First-principles data

With PBE, we obtain for In3P2As (11-20) in P3m1, no. 156 (8.5 Å thick layer) a calculated min. direct gap of 1.071 eV.